First-principles data

1. AlBN2 in #115, neutral vacancy on the aluminum sublattice, 32-atom simulation cell, with respect to the elemental phases: r2SCAN formation energy 7.8 eV
2. Ba2Co3O5 in #71: PBEsol calculated band gap 0.0 eV
3. Sc3Ir2Cu in #123: HSE06 (remark: doubtful: it includes the strain energy of another functional's geometry) formation energy -0.9 eV per atom
4. ZnGa5O8 in #119, neutral vacancy on the gallium sublattice (6-fold site), 28-atom simulation cell, with respect to the elemental phases: SOGGA (remark: doubtful: it includes the strain energy of another functional's geometry) formation energy 2.2 eV
5. Y6AlSb2 in #189: PBEsol volume 27 Å³ per atom
6. MoPtNi4 in #216, nickel-site zinc, 1 out of 16: LDA (remark: doubtful: it includes the strain energy of another functional's geometry) substitution energy 0.0 eV
7. HfMoCN in P31m, Cr substituting for Mo (6-fold site), 11.1% Cr: r2SCAN density of states within about 0.4 eV of the Fermi level 0.415 states/eV per atom
8. CaSn2Br6 in #12: HSE06 electron effective mass 0.51 electron masses
9. Fe5Ir4 in #139: HSE06 (remark: not the ground state) formation energy -0.1 eV per atom
10. YHfIr2 in #123, (110) surface, film thickness 9.1 Å: HSE06 (remark: doubtful: it includes the strain energy of another functional's geometry) surface energy 1.7 J/m²
11. D022 VPd3 in #139: PBEsol+DMFT largest lasting moment of a d shell in the paramagnet 1.050 μB, largest instantaneous moment of a d shell 2.201 μB
12. AcLaS4, film with its surfaces parallel to the (010) planes, thickness: approx. 8 Å, indexing: ordered cell, substitution: Sc for outermost Ac: r2SCAN ionization energy 4.9 eV
13. Hf2Ge in #140, hafnium-site iridium, 1 out of 16: TM (remark: doubtful: it includes the strain energy of another functional's geometry) substitution energy 1.3 eV
14. Ti4PdAu in #123: WC density of states within about 0.4 eV of the Fermi level 0.785 states/eV per atom
15. CuHg2AlSe4 in #82, aluminum-site gallium, 1 out of 4: CAM-B3LYP calculated widest gap near the Fermi level 3.203 eV, calculated gap between filled and empty levels 3.203 eV
16. Ni2Cu7 in P-62m, neutral Cu-on-Ni antisite, 27-atom cell: r2SCAN mean outward shift of the defect site's first shell of neighbours 0.011 Å, largest shift of a host atom 0.013 Å
17. Ga3Al2P5 in #44: HSE06 lattice constant a 3.871 Å, lattice constant b 19.34 Å, lattice constant c 5.466 Å, density 3.392 g/cm³, mean distance to the nearest neighbour 2.367 Å, shortest distance between two atoms 2.367 Å
18. Li2MgRuO4 in #10, neutral lithium self-interstitial, 32-atom simulation cell, with respect to the elemental phases: vdW-DF-cx (remark: doubtful: it includes the strain energy of another functional's geometry) formation energy -0.6 eV
19. Zr3Nb2CN4 in Cm, neutral Zr vacancy (site 2 of 3), 30-atom cell, from the pure elements: PBEsol formation energy 3.0 eV
20. Ga3AlPAs3 in #156, neutral gallium-on-phosphorus antisite, 32 atoms per supercell: LDA calculated widest gap near the Fermi level 0.232 eV, calculated gap between filled and empty levels 0.000 eV
21. Mn4AuC2As in #187, neutral vacancy on the manganese sublattice (site 2 of 2), 32 atoms per supercell: PBEsol density of states within about 0.4 eV of the Fermi level 0.614 states/eV per atom, spin polarisation near the Fermi level -14.16 %, net spin moment of the cell 28.95 μB, largest spin moment on one atom 2.218 μB
22. AlBiTaNbO8 in #3: mBJ (remark: doubtful) electron effective mass 2.62 electron masses
23. Mo4MnB2Si in Fmmm, Cr substituting for Mo, 1 in 16: HSE06 (remark: not the ground state) density of states within about 0.4 eV of the Fermi level 0.366 states/eV per atom, spin polarisation near the Fermi level 26.73 %, net spin moment of the cell 14.19 μB, largest spin moment on one atom 3.300 μB
24. IrGeSe, (001) film, about 14 Å thick (on the ordered crystal's own axes), with Te for the outermost Se: r2SCAN (remark: doubtful: the average over energy may be far from the value at the Fermi level itself, and can even change the other way) density of states within about 0.2 eV of the Fermi level 0.248 states/eV per atom
25. Sc5ZrRh6 in Cmmm: PBEsol (remark: without LO-TO splitting) highest zone-center phonon 304 cm⁻¹
26. MgMnBi2S4Cl2 in #12, (010) surface, film thickness 3.8 Å: HSE06 (remark: not the ground state) calculated band gap 2.9 eV
27. Cd4SeTe3 in #38: r2SCAN volume 34 Å³ per atom
28. NiBi3 in #62, (010) surface, film thickness 10.2 Å: PBEsol work function 4.1 eV
29. CaCu3S3 in #148: HSE06 density of states within about 0.4 eV of the Fermi level 0.464 states/eV per atom
30. V5Pd in #12, (100) surface, film thickness 13.3 Å: r2SCAN density of states within about 0.2 eV of the Fermi level 0.928 states/eV per atom
31. AuCu2InSn4 in #164, copper-site nickel, 1 out of 8: r2SCAN substitution energy -0.5 eV
32. RbTl2InBr4 in P2/m, neutral Tl-on-Br antisite (next to 1 In, 2 Rb and 3 Tl), 32-atom cell: HSE06 (remark: doubtful) calculated widest gap near the Fermi level 1.295 eV, net spin moment of the cell 2 μB, largest spin moment on one atom 0.488 μB